DFT results

Within r²SCAN+U shifted to the HSE06 gap, FeTiF6 (C2) is found to have a theoretical onset above band gap of 0.01 eV, an onset of direct absorption at 10 per μm of 2.35 eV, a direct absorption at 589 nm of 0.00 per μm and an efficiency of an ideal solar cell 0.5 μm thick by direct absorption of 6.5 %.

the thallium manganese gold chloride TlMnAuCl6 (C2, No. 5) was studied in r²SCAN+U+rVV10 shifted to the HSE06 gap, where its theoretical onset above band gap equals 0.12 eV, its onset of direct absorption at 10 per μm equals 1.84 eV, its direct absorption at 589 nm equals 11 per μm and its efficiency of an ideal solar cell 0.5 μm thick by direct absorption equals 26.0 %.

Zn3BeTe4 (I-42m) was studied in r²SCAN shifted to the HSE06 gap with spin–orbit coupling, where its theoretical onset above band gap equals 0.11 eV, its onset of direct absorption at 10 per μm equals 3.38 eV, its direct absorption at 589 nm equals 0.00 per μm and its efficiency of an ideal solar cell 0.5 μm thick by direct absorption equals 9.6 %.

Cs2SrSn2Se4 (C2/m) was studied in r²SCAN+rVV10 shifted to the HSE06 gap, where its theoretical onset above band gap equals 0.18 eV, its onset of direct absorption at 10 per μm equals 2.03 eV and its efficiency of an ideal solar cell 0.5 μm thick by direct absorption equals 27.2 %.

Within r²SCAN+U shifted to the HSE06 gap, the potassium mercury cobalt oxide KHg2CoO4 (I222, No. 23) is found to have a theoretical onset above band gap of 0.26 eV, an onset of direct absorption at 10 per μm of 3.17 eV, a direct absorption at 589 nm of 0.00 per μm and an efficiency of an ideal solar cell 0.5 μm thick by direct absorption of 10.9 %.

Within r²SCAN+U+rVV10 shifted to the HSE06 gap, the thallium cadmium vanadium chloride TlCdVCl6 (C2/c, No. 15) is found to have a theoretical onset above band gap of 0.06 eV, an onset of direct absorption at 10 per μm of 4.23 eV, a direct absorption at 589 nm of 0.00 per μm and an efficiency of an ideal solar cell 0.5 μm thick by direct absorption of 7.3 %.

Within r²SCAN+rVV10 shifted to the HSE06 gap, the thallium plutonium titanium sulfide Tl4Pu3TiS8 (R-3m, No. 166) is found to have a theoretical onset above band gap of 0.13 eV, an onset of direct absorption at 10 per μm of 2.11 eV, a direct absorption at 589 nm of 8.7 per μm and an efficiency of an ideal solar cell 0.5 μm thick by direct absorption of 21.8 %.

Within r²SCAN+rVV10 shifted to the HSE06 gap, the zinc tin antimonide ZnSnSb2 (I-42d, No. 122) is found to have a theoretical onset above band gap of 0.09 eV, an onset of direct absorption at 10 per μm of 1.62 eV, a direct absorption at 589 nm of 46 per μm and an efficiency of an ideal solar cell 0.5 μm thick by direct absorption of 16.7 %.